* C_i near the SiO₂/4H-SiC(0001) and (000-1) interfaces (structure model 3), 1.3 Å into a-SiO₂ from interface 1 (Si-face 4H-SiC(0001)/SiO₂), coordinated by 1 O and 1 Si in charge state +2, by 1 O and 2 Si in charge state -2: HISS (remark: one site in one model; includes a wider rearrangement of the stack; the same calculation in HSE06 missed its lab check) E(+2/+1) − E_V in terms of the 4H-SiC valence band edge 0.19 eV, E(+1/0) − E_V in terms of the 4H-SiC valence band edge 0.58 eV, E(0/-1) − E_V in terms of the 4H-SiC valence band edge 3.23 eV